First-principles data

When CoGa3 in P42/mnm (r2SCAN structure) is calculated with r²SCAN + SOC + Boltzmann transport with a constant mean free path (remark: the same calculation in r2SCAN missed its lab check; the mean Hall coefficient's sign depends on the scattering that is assumed), the normal Hall coefficient at 295 K (low field along a, negative for n-type conduction) is 6.82 ×10⁻¹⁰ m³/C, the ordinary part of the weak-field Hall coefficient at 295 K for H//c (RH < 0 if electron-like) is -12.8 ×10⁻¹⁰ m³/C and the direction-averaged ordinary low-field Hall coefficient RH at 295 K (negative for electrons) is 0.289 ×10⁻¹⁰ m³/C.

When clean Si-terminated NiSi(001) surface (MnP-type structure) ((Ni) subsurface layer 0.59 Å below the top layer as cut, p(1×1) cell) is calculated with PBEsol + Boltzmann transport (remark: the same calculation in r2SCAN missed its lab check on pure metals; the bare face reconstructs in a wider cell), the drift-momentum loss fraction 1 − p on electron scattering (specular = 0) is 0.235, the surface-scattering contribution to the resistivity–thickness product per surface, thick-film limit, averaged over current directions is 4.07 μΩ cm nm, the thickness-normalised excess resistivity Δρ·d for one surface of a thick film, current in the [010] direction is 7.12 μΩ cm nm, the thickness-normalised excess resistivity Δρ·d for one surface of a thick film, current in the [100] direction is 1.03 μΩ cm nm, the complement of the specularity parameter, 1 - p, before structural relaxation (0 for specular scattering) is 0.207 and the resistivity size-effect coefficient per surface, Δρ × t, thick-film limit, diffuse limit (p = 0) is 17.35 μΩ cm nm.

When the reaction Si-O + H2 → Si-H + H-O of one molecule with one Si-O bond in organosilicate glass (SiCOH) with CH3/Si = 2/3 (Si₂₇C₁₈O₄₅H₅₄ model) (site selected for a low-energy activated complex, Si–O distance 1.63 Å, first shell of 3 O and 1 C for the attacked Si and 2 Si for the leaving O, Si–O–Si = 134°) is calculated with r²SCAN+rVV10 (remark: the glass is a bond-switching model), the calculated E_LUMO − E_HOMO at Γ for the starting cell without the molecule is 6.12 eV, the calculated band gap Eg of the simulation cell (Γ point, pre-reactive complex) is 6.18 eV, the calculated transition-state band gap at Γ is 5.31 eV and the calculated zone-center band gap of the reacted supercell is 6.00 eV.

We ran r2SCAN meta-GGA on N on the O site of o-Hf₀.₅Zr₀.₅O₂ sandwiched between TiN(111) electrodes having 5.6 more O per nm² (interface 1, 6.3 Å between the site and the outermost electrode plane, in o-phase Hf₀.₅Zr₀.₅O₂, nearest neighbours 2 Hf and 1 Zr, 6.3·10¹³ cm⁻²) (remark: one site in one model; the defect moves or rebonds away from this site) and found that its number of electrons donated to the metal gate by the defect, Bader partitioning is -0.37, its qB(N), the net Bader charge is -1.71 e and its nearest-neighbour distance of the N atom (N–Zr) is 2.08 Å.